Q: What does r2SCAN+rVV10 give for a surface Ti atom (bonded to 8 Si, and to F of the adsorbate; 0.1 Å above the adsorbate-free surface's top heavy atom) beside reacted SiMe3F (split into C3H9Si (on Si and Ti) and F (on Ti)) on bare C54-TiSi2(001) (coverage 0.64 per nm²) (remark: the thin slab distorts; the surface is metastable, as it has a lower form; other products may be lower)?
A: The shortest bond length Ti-Si is 2.66 Å, the longest bond length Ti-Si is 2.95 Å and the bond length Ti-F (to the adsorbate) is 1.81 Å.